DFT results

With PBEsol on HSE06 geometries, we obtain for Ir on Si's site in diamond cubic Si (Fd-3m) (charge 0, spin 1/2, about C3v symmetry, nucleus: Ir with 4 Si at 2.31 to 2.34 Å, part of the defect and with the most spin) (remark: transition-metal guests' couplings missed their lab check; much of the isotropic part may be the PAW potential's error; the PAW potential made test molecules' isotropic parts too large; the orbital term is left out, and may be large; the isotropic part lacks core polarization) an isotropic ¹⁹³Ir hyperfine coupling a of -2.40 MHz.